Simulation summary

Calculations on a substitutional lithium impurity in α-Ge (q = -3, off-site relaxation to a geometry resembling Li_i + neighboring vacancy) with DFT-HSE06 (remark: rough, as its electronic state depends on the k-points) yield a Li–Ge distance for the 3 nearest Ge atoms among the neighbors of Li and of its initial site of 2.48 Å, a Li–Ge distance (4th to 6th nearest Ge among the neighbors of Li and of its initial site) of 2.66 Å, a Li–Ge distance (7th to 8th nearest Ge among the neighbors of Li and of its initial site) of 3.07 Å, a Li–Ge distance (9th nearest Ge among the neighbors of Li and of its original site) of 3.92 Å and a Li–Ge distance (10th to 12th nearest Ge among the neighbors of Li and of its initial site) of 5.66 Å.